First-principles data

HSE06-D3(BJ)//r²SCAN+rVV10 gives the reaction SiMe3(NMe2) → SiMe3* + NMe2* (dissociative adsorption) on AlN(101̄0) clean surface (0.93 nm² cell) (remark: not checked against measurements) a precursor-state adsorption energy before reaction (negative = bound) of -2.12 eV and a reaction energy relative to the separated reactants of -2.99 eV.
B2GP-PLYP-D3(BJ)//ωB97X-D3(BJ) predicts that the gas-phase ion-pair formation e⁻ + Hf(OMe)3 → Hf(OMe)2⁺ + OCH3⁻ + e⁻ (remark: not checked against measurements) has a thermodynamic threshold energy at 0 K of 9.53 eV.